Computed values

NH/TiN(111) (1 ML, bulk-continuation N sites), Cl atom (in ClF, which has no bond to the surface; bonded to F; accepting 2 H bonds from N) of reacted ClF3 (split into ClF2 (on Ti) and F (on Ti)), at a coverage of 1.08/nm² / r2SCAN+rVV10 (remark: an idealized termination; other products may be lower) / Cl-F bond distance 1.70 angstrom / shortest accepted hydrogen-bond distance r(H···A) with N as donor 2.49 angstrom / Δz above the uppermost heavy atom of the adsorbate-free surface 3.0 angstrom